Simulation summary

[PBEsol] hexagonal close-packed Ru: electronic DOS in a window of about ±0.2 eV centered on the Fermi energy = 0.772 states/eV per atom, mean Fermi velocity ⟨vF⟩ = 7.073 10⁵ m/s
[PBE] CoZnOTe (space group R3m): electronic DOS in a window of about ±0.2 eV centered on the Fermi energy = 0.530 states/eV per atom, mean Fermi velocity ⟨vF⟩ = 2.261 10⁵ m/s
[PBEsol] AgAl3Cu (space group P2/m, monoclinic), +1% [100] uniaxial strain, lateral dimensions fixed: electronic DOS in a window of about ±0.2 eV centered on the Fermi energy = 0.274 states/eV per atom, strain-induced change in total energy = 0.841 meV/atom, axial stress under uniaxial loading (tensile positive) = 1.583 GPa
[r²SCAN] B2 AlNi, at a pressure of 8 GPa: electronic DOS in a window of about ±0.2 eV centered on the Fermi energy = 0.381 states/eV per atom, mean Fermi velocity ⟨vF⟩ = 7.800 10⁵ m/s, m.p. = 2429 K; vs experimental value: AlNi (B2, Pm-3m) at ambient pressure: melting point 1682 °C (DTA)
[RPBE] ordered SnS1.5Te0.5, freestanding sheet, at the lattice parameters of W2S3Te (remark: doubtful: the cells may differ in a second way, such as a distortion that only some of them made, so their differences needn't come from the stated change): electronic DOS in a window of about ±0.2 eV centered on the Fermi energy = 0.342 states/eV per atom
[WC] Fe6PtNi (space group P4/mmm), -1.5% uniaxial strain along [100]: electronic DOS in a window of about ±0.2 eV centered on the Fermi energy = 1.060 states/eV per atom, spin polarization around the Fermi energy = -45.95 %, maximum local spin moment = 2.681 μ_B
[LDA] CuO4Sn3 (space group P4mm, tetragonal), +1.5% (100) biaxial strain: electronic DOS in a window of about ±0.2 eV centered on the Fermi energy = 0.211 states/eV per atom, average in-plane stress (σxx + σyy)/2 (tensile > 0) = 1.101 GPa
[PBE] NiSi2Ti (space group P4/mmm, tetragonal): electronic DOS in a window of about ±0.2 eV centered on the Fermi energy = 0.485 states/eV per atom
[r²SCAN] KSb2 (space group Fd-3m, cubic) (remark: doubtful): electronic DOS in a window of about ±0.2 eV centered on the Fermi energy = 0.835 states/eV per atom
[PBEsol] CaHgBi (space group F-43m): electronic DOS in a window of about ±0.2 eV centered on the Fermi energy = 0.672 states/eV per atom, mean Fermi velocity ⟨vF⟩ = 4.922 10⁵ m/s
[PBEsol] KS2Ti (space group R-3m, rhombohedral), -3% (11-20) biaxial strain: electronic DOS in a window of about ±0.2 eV centered on the Fermi energy = 0.492 states/eV per atom, mean Fermi velocity ⟨vF⟩ = 2.188 10⁵ m/s, spin polarization around the Fermi energy = 45.36 %, maximum local spin moment = 0.742 μ_B
[PBE] CdP4STi4 (space group I4/mmm, tetragonal): electronic DOS in a window of about ±0.2 eV centered on the Fermi energy = 0.758 states/eV per atom
[PBE] Ag3Cu3SbSn (space group Pmm2, orthorhombic): electronic DOS in a window of about ±0.2 eV centered on the Fermi energy = 0.228 states/eV per atom
[revPBE] PtCu2Al3 (space group P4/mmm): electronic DOS in a window of about ±0.2 eV centered on the Fermi energy = 0.263 states/eV per atom
[rev-vdW-DF2] C2GeSc4 (space group R3m, rhombohedral): electronic DOS in a window of about ±0.2 eV centered on the Fermi energy = 0.511 states/eV per atom
[PBEsol] CuSnF6 (space group R-3), -1% uniaxial strain along [0001]: electronic DOS in a window of about ±0.2 eV centered on the Fermi energy = 0.507 states/eV per atom, spin polarization around the Fermi energy = -100 %, maximum local spin moment = 0.769 μ_B, strain-induced change in total energy = 0.119 meV/atom, axial stress under uniaxial loading (tensile positive) = -0.495 GPa